DFT results

Crystal	System	Functional	Remark	Coverage-induced change in adsorption energy from the clean surface (positive if weaker) [eV]
MoCl4 adsorbed on the Mo(110) surface precovered with 10.7 × 10^14 NH/cm²	supercell area of 1.12 nm²	RPBE//rev-vdW-DF2	the same calculation in rev-vdW-DF2 missed its lab check on clean surfaces; the layer rearranges into a higher form than its reference, and a lower one may exist; an adsorbed state may be short-lived; it may split as it lands	3.54
Ir(MeCp)(cod) adsorbed on Ir(111) precovered with 5.6 NH per nm²	1.61 nm² cell, cod: 1,5-cyclooctadiene	rev-vdW-DF2	this method missed its lab check on clean surfaces; the layer has a lower arrangement that the search missed; the search may have missed a lower arrangement of the layer; it binds differently on the clean surface	0.21
CH2C(CH)CH2 on O-precovered Ru(0001) (12.6 O/nm²)	supercell area of 1.59 nm²	rev-vdW-DF2	this method missed its lab check on clean surfaces; the clean surface's cell may differ in width	1.70
HCO adsorbed on Rh(111) precovered with 6.0 CO per nm²	1.01 nm² cell	rev-vdW-DF2	this method missed its lab check on clean surfaces; an adsorbed state may be short-lived	-0.01